First-principles data

LDA predicts that the (110) Ag1 Ca5 Pd4 surface (P4/mmm) (9.9 Å slab) has a density of states N(E) averaged over approximately EF ± 0.2 eV of 0.368 states/eV per atom.
r2SCAN+rVV10+SOC predicts that the (110) surface of V3Rh2Pt (P4/mmm) (3.8 Å film) has a density of states N(E) averaged over approximately EF ± 0.2 eV of 1.246 states/eV per atom.
r²SCAN predicts that Au1 V8 (I4/mmm) has a density of states N(E) averaged over approximately EF ± 0.2 eV of 0.959 states/eV per atom.
GGA-PBEsol predicts that the (101) As3 Ba2 La4 N2 surface (I4/mmm) (9.5 Å slab) has a density of states N(E) averaged over approximately EF ± 0.2 eV of 0.530 states/eV per atom.
HISS gives the (110) Al5 Co1 Rh4 surface (P4/mmm) (8.3 Å slab) a density of states N(E) averaged over approximately EF ± 0.2 eV of 0.240 states/eV per atom, a spin polarization around the Fermi energy of -1.18 % and a largest atomic spin magnetic moment of 1.695 Bohr magnetons.
r²SCAN predicts that the (001) Ge2 Mo1 Si4 Ta2 surface (C2) (19.8 Å slab) has a density of states N(E) averaged over approximately EF ± 0.2 eV of 0.468 states/eV per atom.
r2SCAN+D3(BJ) gives the (110) surface of Sc3CP (Cmcm) (6.6 Å film) a density of states N(E) averaged over approximately EF ± 0.2 eV of 0.849 states/eV per atom.
mBEEF predicts that the (110) surface of Ti3Fe2Ga (P4/mmm) (8.2 Å film) has a density of states N(E) averaged over approximately EF ± 0.2 eV of 0.602 states/eV per atom.